{"formula": "zinc-blende InP", "sg": "F-43m", "case": "nitrogen incorporated on the phosphorus sublattice (NP), charge 0, Td symmetry", "xc": "DFT-r2SCAN", "mean distance from N to 4 In neighbours (for the defect's N, 64-site cell, one k-point) [Å]": 2.260, "net spin moment [μB]": 0}